DFT results

1. ScKTe₂ (P6₃/mmc, no. 194): DFT (PBEsol) lowest zone-centre optic mode frequency (negative when imaginary) 32.49 cm^-1
2. Pb3CdS2Se2 (R3m), +2.4% shear strain between [11-20] and [1-100]: PET-MAD-S 1.6 (machine-learned potential) lowest zone-centre optic mode frequency (negative when imaginary) 35.30 cm^-1
3. In₅P₂AsSb₂ (R3m, no. 160): DFT (r2SCAN) lowest zone-centre optic mode frequency (negative when imaginary) 28.35 cm^-1
4. PbRhMnTi (F4̄3m, no. 216): DFT (PBEsol) lowest zone-centre optic mode frequency (negative when imaginary) 180.3 cm^-1
5. NbHfN₂ (Pmma, no. 51): PET-OMat-S (machine-learned potential) lowest zone-centre optic mode frequency (negative when imaginary) 128.6 cm^-1
6. SnRhIrMn (Pmmm, no. 47): MACE-MPA-0 (machine-learned potential) (remark: not the ground state) lowest zone-centre optic mode frequency (negative when imaginary) 108.1 cm^-1
7. Sn₃GaC₃N (Pm, no. 6): DFT (PBEsol) lowest zone-centre optic mode frequency (negative when imaginary) 95.69 cm^-1
8. Te₂Se (R3m, no. 160), biaxially strained by +2.4% in the (0001) plane: r²SCAN+D3(BJ) lowest zone-centre optic mode frequency (negative when imaginary) 70.52 cm^-1
9. CdLi₂SiSe₄ (I4̄, no. 82), under uniaxial strain of -1.6% in the [100] direction: hybrid DFT (HSE06) lowest zone-centre optic mode frequency (negative when imaginary) 60.42 cm^-1
10. Al₈Zr₃Y (P3m1, no. 156): PET-OMat-S (machine-learned potential) lowest zone-centre optic mode frequency (negative when imaginary) 116.2 cm^-1
11. Rb₂SCl₄IBr (I4mm, no. 107): hybrid DFT (HSE06) lowest zone-centre optic mode frequency (negative when imaginary) 11.96 cm^-1
12. In2AlP2As (P3m1): GFN1-xTB (tight binding) lowest zone-centre optic mode frequency (negative when imaginary) 25.16 cm^-1
13. BiMgCsBr₆ (P312, no. 149): DFT-LDA lowest zone-centre optic mode frequency (negative when imaginary) 19.66 cm^-1
14. AlTi₃C (Pm3̄m, no. 221), biaxially strained by +1.2% in the (001) plane: HSE03 lowest zone-centre optic mode frequency (negative when imaginary) 212.0 cm^-1
15. TlAlK₂Te₄ (I4̄2m, no. 121): WC lowest zone-centre optic mode frequency (negative when imaginary) 39.48 cm^-1
16. FeRuHfSc (F4̄3m, no. 216): hybrid DFT (HSE06) lowest zone-centre optic mode frequency (negative when imaginary) 176.2 cm^-1